| compound | case | functional | remark | minimum bond distance r_min(O–Zr) [angstrom] | distance from O to its farthest bonded Zr neighbor [angstrom] | O(surface)-Si(adsorbate) bond distance [angstrom] |
|---|---|---|---|---|---|---|
| clean (-111)-oriented monoclinic ZrO2 surface | surface O atom (bonded to 2 Zr, and to Si of the adsorbate; 0.1 Å above the adsorbate-free surface's top heavy atom) beside reacted SiH2Cl2 (split into ClH2Si (on O and Zr) and Cl (on Zr)), surface concentration Γ = 0.75 nm⁻² | r2SCAN+rVV10 | other products may be lower | 2.16 | 2.27 | 1.62 |